| formula | case | functional | remark | NN distance around Ir [Å] |
|---|---|---|---|---|
| excess Ir atom in BPSG with B:P:Si = 3:2:14 | charge +3 e, most stable site in each amorphous cell, cell-averaged | r²SCAN | this method missed its lab check; the glass is a bond-switching model | 1.98 |
| low-density a-SiO2 with one extra Ir atom | charge +1 e, most stable site in each amorphous cell, cell-averaged | r²SCAN | this method missed its lab check; the glass is a bond-switching model | 1.96 |